When CaHf3N4 in I4/mmm is calculated with r2SCAN+rVV10, the density is 10.99 g/cm³, the energy above competing phases is 71 meV/atom, the cohesive energy is 7.07 eV/atom and the states at Fermi level is 0.21 per eV per atom.